PBEsol predicts that ordered Hf0.5Ti0.5Si [Cmmm, orthorhombic] has a density of states N(E) averaged over approximately E_F ± 0.4 eV of 0.560 states/eV per atom. LDA predicts that AgAuCu2Sn2 [P4/mmm, tetragonal] (m/n superlattice, m = 2, n = 2) has a density of states N(E) averaged over approximately E_F ± 0.4 eV of 0.338 states/eV per atom.